Calculated properties

[r²SCAN] Al₇As₃Sb₄ (space group R3m, rhombohedral): lattice parameter a = 4.219 Å, unit cell dimension c = 72.40 Å
[MS-B86bl] Pt₂FeW (space group I4/mmm, tetragonal): N(E) within ~0.2 eV of EF = 0.664 states/eV per atom, mean Fermi velocity ⟨vF⟩ = 3.393 10⁵ m/s, DOS spin polarization near EF = -9.74 %, maximum spin magnetic moment on a single atom = 2.375 μ_B
[PBEsol] ordered InP₀.₄Sb₀.₆, (010)-oriented film, ~9 Å thick, indexed on the ordered crystal's axes, outermost In replaced by Al: ⟨dNN⟩ = 2.704 Å, thickness t measured between outermost atomic centres = 5.915 Å, first-neighbor distance from a substitutional site to the film's host atoms = 2.475 Å
[PBEsol] NbLaO₄ (space group Cmc2₁, orthorhombic): formation energy from the elements = -3.24 eV/atom